{"formula": "a-GaZnO (Ga:Zn = 1:1)", "case": "H atom (neighbours Ga at 1.67 Å (which has 4 O), Zn at 1.76 Å (3 O); nearest O at 2.61 and 2.62 Å) at an O vacancy holding two H (charge 0; as two H on metals; the missing O was bonded to 2 Ga and 1 Zn; nearest metals Ga at 1.8 Å, Zn at 2.0 Å, Zn at 3.0 Å, Zn at 3.1 Å and Ga at 3.2 Å)", "xc": "LAK on r2SCAN geometries", "remark": "such values missed their lab check, which had only other elements; a learned potential made the glass; includes a lasting rearrangement of the glass", "C_Q(²H) [MHz]": 0.080, "electric field gradient asymmetry parameter": 0.14}
{"formula": "a-InGaO (In:Ga = 1:2)", "case": "H atom (of a hydroxyl; nearest O at 1.002 and 1.65 Å; its O has Ga at 1.98 Å (which has 5 O), In at 2.16 Å (6 O), In at 2.51 Å (7 O)) at interstitial H (charge +1; as a hydroxyl; nearest metals Ga at 2.3 Å, Ga at 2.4 Å, In at 2.5 Å, Ga at 3.0 Å and In at 3.0 Å)", "xc": "LAK on r2SCAN geometries", "remark": "such values missed their lab check, which had only other elements; a learned potential made the glass", "C_Q(²H) [MHz]": 0.183, "electric field gradient asymmetry parameter": 0.13}
{"formula": "amorphous In-Ga-Zn-O (In:Ga:Zn = 3:2:1)", "case": "H atom (neighbours Ga at 1.64 Å (which has 3 O), In at 2.29 Å (5 O); nearest O at 2.60 and 2.70 Å) at an O vacancy holding two H (charge +2; as one H on metal and a hydroxyl; the missing O was bonded to 2 In and 2 Ga; nearest metals Ga at 1.7 Å, In at 2.3 Å, In at 2.4 Å, Ga at 2.6 Å and In at 3.5 Å)", "xc": "HSE06 on r2SCAN geometries", "remark": "such values missed their lab check, which had only other elements; a learned potential made the glass", "C_Q(²H) [MHz]": 0.058, "electric field gradient asymmetry parameter": 0.30}
{"formula": "amorphous In-Ga-Zn-O (In:Ga:Zn = 1:3:6)", "case": "H atom (neighbours Ga at 1.64 Å (which has 3 O), Zn at 2.00 Å (3 O); nearest O at 2.72 and 2.80 Å) at an O vacancy holding one H (charge -1; as H on metal; the missing O was bonded to 1 Ga and 2 Zn; nearest metals Ga at 1.8 Å, Zn at 1.9 Å, Zn at 2.5 Å, Ga at 2.9 Å and Zn at 3.4 Å)", "xc": "LAK on r2SCAN geometries", "remark": "such values missed their lab check, which had only other elements; a learned potential made the glass; it may ionize in a larger cell; metals trap two of the electrons, and in HSE06 such forms are almost never as stable as charge +1", "C_Q(²H) [MHz]": 0.070, "electric field gradient asymmetry parameter": 0.10}
{"formula": "a-InZnO (In:Zn = 1:3)", "case": "H atom (of a hydroxyl; nearest O at 0.986 and 1.91 Å; its O has Zn at 2.09 Å (which has 4 O), In at 2.19 Å (6 O), In at 2.34 Å (6 O)) at interstitial H (charge +1; as a hydroxyl; nearest metals Zn at 2.4 Å, Zn at 2.4 Å, Zn at 2.6 Å, In at 2.6 Å and In at 2.9 Å)", "xc": "LAK on r2SCAN geometries", "remark": "such values missed their lab check, which had only other elements; a learned potential made the glass", "C_Q(²H) [MHz]": 0.234, "electric field gradient asymmetry parameter": 0.04}
{"formula": "amorphous In-Ga-Zn-O (In:Ga:Zn = 5:1:6)", "case": "H atom (neighbours In at 1.96 Å (which has 5 O), In at 2.01 Å (5 O); nearest O at 2.71 and 2.88 Å) at an O vacancy holding one H (charge +1; as H on metal; the missing O was bonded to 3 In; nearest metals In at 2.1 Å, In at 2.3 Å, In at 2.5 Å, Zn at 3.4 Å and In at 3.5 Å)", "xc": "LAK on r2SCAN geometries", "remark": "such values missed their lab check, which had only other elements; a learned potential made the glass", "C_Q(²H) [MHz]": 0.046, "electric field gradient asymmetry parameter": 0.28}
{"formula": "amorphous In-Ga-Zn-O (In:Ga:Zn = 2:3:1)", "case": "H atom (neighbours Zn at 1.65 Å (which has 4 O), Ga at 1.69 Å (4 O); nearest O at 2.35 and 2.46 Å) at interstitial H (charge -1; as H on metal; nearest metals Zn at 1.6 Å, Ga at 1.7 Å, Ga at 3.2 Å, Ga at 3.5 Å and Zn at 3.6 Å)", "xc": "HSE06 on r2SCAN geometries", "remark": "such values missed their lab check, which had only other elements; a learned potential made the glass; usually not the lowest form at this charge", "C_Q(²H) [MHz]": 0.091, "electric field gradient asymmetry parameter": 0.14}
{"formula": "a-InZnO (In:Zn = 1:2)", "case": "H atom (of a hydroxyl; nearest O at 0.993 and 1.69 Å; its O has Zn at 2.01 Å (which has 3 O), In at 2.12 Å (5 O), In at 2.62 Å (7 O)) at an O vacancy holding two H (charge +2; as one H on metal and a hydroxyl; the missing O was bonded to 1 In and 3 Zn; nearest metals Zn at 1.9 Å, Zn at 2.0 Å, In at 2.2 Å, Zn at 2.2 Å and Zn at 2.8 Å)", "xc": "HSE06 on r2SCAN geometries", "remark": "such values missed their lab check, which had only other elements; a learned potential made the glass", "C_Q(²H) [MHz]": 0.208, "electric field gradient asymmetry parameter": 0.08}